DFT results

NiSiP2 (P-4m2) by GAM -> frequency of the lowest Γ-point optical mode (negative values denote imaginary frequencies) 165.2 cm^-1
YGeTaO6 (P-31c) by DFT-PBEsol (remark: without LO-TO splitting) -> highest-frequency Γ mode without LO–TO splitting 747 cm^-1
Ti2Ni6B (Fm-3m) by PET-OMat-S (machine-learned potential) (remark: without LO-TO splitting) -> highest-frequency Γ mode without LO–TO splitting 629 cm^-1
TiWCo5Pt (Pmm2) by PET-OMat-S (machine-learned potential) (remark: without LO-TO splitting) -> highest-frequency Γ mode without LO–TO splitting 261 cm^-1
Ag2CuSnSe4 (I-4) by DFT-HSE06 (remark: doubtful: it includes the strain energy of another functional's geometry) -> formation energy per atom -0.27 eV/atom
La3PdGa5 (P-62m) by PET-OMat-S (machine-learned potential) -> cell volume per atom 22.9 Å3/atom
RbCl3 (R-3m) by DFT-PBEsol (remark: without LO-TO splitting) -> highest-frequency Γ mode without LO–TO splitting 273 cm^-1
Pb7STe6 (R-3m) by DFT-r2SCAN -> mh* (harmonic average over directions) 0.141 m_e
Ir3Mg4 (R-3m) by DFT-HSE06 (remark: doubtful: it relaxed to a cell whose proportions differ from the given one's by over 8%) -> K0 114 GPa
Ca2SeF2 (P-3m1) by DFT (LDA) -> formation energy per atom -3.32 eV/atom
YTa3O9 (Pnma) by DFT-PBEsol -> static k value 39.0
In2Al4As5Sb (P3m1), +0.5% biaxial strain in the (0001) plane by MACE-MPA-0+D3(BJ) (machine-learned potential) -> cell volume per atom 25.7 Å3/atom
BaBiSe2F (P4/nmm), +1.5% uniaxial strain along [110] by evGW0@r²SCAN -> calculated band gap Eg 0.75 eV
ZnN2 (C2/m) by RPA@r²SCAN -> formation energy per atom 0.32 eV/atom
KNaCdSnS4 (I-4), I-4 order with 33% unlike pairs by DFT-PBEsol -> configurational energy relative to the ordered I-4 structure containing 100% unlike pairs 107.8 meV per atom
Au3TaSe4 (P-43m) by CAM-B3LYP -> calculated band gap Eg 3.76 eV
Mn3Si (trimanganese silicide) (Fm-3m), +0.5% biaxial strain in the (001) plane by DFT-r2SCAN -> magnetic moment per atom 1.77 μ_B/atom
ordered Mg0.2Cd0.8S0.8Se0.2 (Imm2) by PET-MAD-S 1.6 (machine-learned potential) -> formation energy per atom -0.98 eV/atom
distorted 1T-niobium(IV) telluride, +1.5% biaxial strain in the (010) plane by DFT-PBEsol -> electronic DOS in a window of about ±0.2 eV centered on the Fermi energy 0.411 states/eV per atom, E_strain 2.582 meV per atom, avg. in-plane stress (+ = tension) 1.295 GPa
C20H10N2 (P-1), at 4.5 GPa by PET-OMAD-S+D3(BJ) (machine-learned potential) (remark: without LO-TO splitting) -> highest-frequency Γ mode without LO–TO splitting 3154 cm^-1
Hf5Os4Co (P4/mmm), +1.5% biaxial strain in the (001) plane by DFT-HSE06 -> electronic DOS in a window of about ±0.2 eV centered on the Fermi energy 0.194 states/eV per atom
Ba2PdSe (R-3m) by MACE-MPA-0 (machine-learned potential) -> K0 32 GPa
Sn5Ge10Pb (P3m1), +2% biaxial strain in the (0001) plane by DFT-PBEsol -> electronic DOS in a window of about ±0.4 eV centered on the Fermi energy 0.139 states/eV per atom, avg. in-plane stress (+ = tension) 2.075 GPa
C14H12N2S4 (P-1), at 2 GPa by TASK -> mh* (harmonic average over directions) 3.531 m_e